Q: What does r²SCAN+rVV10 give for V2P4S13 in P-1, triclinic?
A: The C11 is 32.8 GPa, the C12 is 9.2 GPa, the C13 is 14.8 GPa, the C22 is 58.8 GPa, the C23 is 9.9 GPa and the C33 is 26.2 GPa.

Task: estimate the r²SCAN+rVV10 result for SrHI2 in C2/m, monoclinic.
Answer: electron DOS effective mass 1.3 mₑ, Nc at 300 K 3.5e+19 cm⁻³, energy separation to the next conduction band 0.22 eV, effective mass of holes 1.2 mₑ, DOS effective mass m*_DOS (holes) 1.5 mₑ and NV (300 K) 4.5e+19 cm⁻³

Task: estimate the r²SCAN result for Ti2MnCoIr2Ga2 in P-4m2, tetragonal.
Answer: formation energy from the elements -0.7 eV atom⁻¹

Q: What does r²SCAN give for RuSbO4 in P21/c?
A: The avg. spin mag. moment per Ru (own + induced) is 1 μ_B.